Ni3Te4 (space group C2/m) by DFT-r2SCAN → density 8.007 g/cm³, mean distance to the nearest neighbour 2.606 Å, lattice constant a 12.64 Å, lattice constant b 3.955 Å, lattice constant c 6.713 Å, β of the conventional cell 122.0 °